Compound  Space group  Theory  Energy of mixing from Y2OBr2 and Y2OI2 in the C2/m structure [meV/atom]
monoclinic Y₄O₂IBr₃  #8  r2SCAN+D3(BJ)  1.672